Simulation summary

[optB88-vdW on rev-vdW-DF2 geometries] bare Ni(111), ordered monolayer of the carboxylic acid C9H18O2 (R-COOH → RCOO* + ½ H2, R = octyl), 5.5 molecules per nm², 2 per cell (remark: this kind of calculation missed its lab check; such changes were mostly too negative; noisy by about 0.05 eV): work function change upon coating = -1.49 eV
[r2SCAN+rVV10] GaN(10-10) (bare), gain peak (mostly the antisymmetric C-H stretch of CH3 bonded to N; the higher in wavenumber of 2 such) in the infrared difference spectrum (after less before, reacting groups only, field normal to the surface, 20 cm-1 line width) of the step SiMe3(NMe2) → SiMe3* + NMe2*, 1.0 nm² supercell (remark: the product may have lower forms): vibrational frequency in the harmonic approximation = 2988 cm-1
[DFT-HSE06] beta-silicon nitride (space group P63/m, no. 176), pair made of a boron dopant on a silicon site and a silicon-on-nitrogen antisite (B_Si–Si_N), N site with 3 Si ligands, mean bond length 1.73 Å, net spin moment 0 μB when the charge is +2 and 1 μB when it is +1 (remark: such barriers missed their lab check, and real ones can be far lower): non-radiative electron-capture barrier by Marcus theory, starting from charge state +2 = 1.38 eV, classical hole capture barrier at charge +1 from the configuration coordinate diagram = 0.02 eV, Marcus barrier for valence-band hole capture by the +1 charge state = 0.00 eV
[harmonic transition-state theory on rev-vdW-DF2] reaction Mo(C6H6)2* → Mo(cyclo[CCHCHCHCHCH])(C6H6)* + H* on Si-terminated Mo3Si(110) (remark: this method missed its lab check on barriers; the barrier may be too low, as DFT didn't follow the whole path): log10 of the reaction probability per gas-surface collision at 300 °C = -0.9